Calculations on a free-standing (001) slab of tetragonal (P42/nmc) HfO2 with 6 cation layers (hkl in the 3.6 × 3.6 × 5.2 Å cell setting, 2 NH3/25 Å² adsorbed on each face) with r2SCAN+rVV10 (remark: not checked against measurements; it may have no barrier to the lower form; only metastable) yield a cation-plane spacing d(1–2), numbered from the outermost plane, mean of top and bottom of 2.589 Å, a cation-plane spacing d(2–3), numbered from the outermost plane, mean of top and bottom of 2.594 Å and a cation-plane spacing d(3–4), numbered from the outermost plane, mean of top and bottom of 2.589 Å.